| crystal | symmetry | theory | remark | energy relative to the Pmm2 structure [meV/atom] |
|---|---|---|---|---|
| Pb2HfTiO6 | R3m | PBE+U | doubtful: it includes the strain energy of another functional's geometry | -1.38 |